DFT results

PBEsol on HSE06 geometries predicts that a W–Al defect pair ($\mathrm{W_{Hf}}$–$\mathrm{Al_{Hf}}$) in ordered Hf$_{0.5}$Zr$_{0.5}$O$_{2}$ in Pc, no. 7 (polar orthorhombic phase, Hf and Zr in alternate (001) planes, charge 0, spin 1/2, about C1 symmetry, nucleus: Zr with 7 O at 2.01 to 2.35 Å, 3.46 Å from the atom with the most spin) (remark: hardly checked against measurements for such a metal; the isotropic part lacks core polarization) has an axial ⁹¹Zr hyperfine coupling b (A∥ = a + 2b) of 0.46 MHz.